Simulation summary

At the DFT (r2SCAN) level, ordered ZrSi0.25Ge1.75 (#8) shows an average distance from Si to its 8 nearest neighbors of 2.767 Å and an average distance from Ge to its 8 nearest neighbors of 2.797 Å. According to DFT (r2SCAN), ordered ThSi0.25Ge0.75Se (#12) has an average distance from Si to its 8 nearest neighbors of 2.968 Å and an average distance from Ge to its 8 nearest neighbors of 2.975 Å. According to DFT (r2SCAN), Li3Ti3Ir3Sn2Si (#44) has an average distance from Si to its 8 nearest neighbors of 2.575 Å.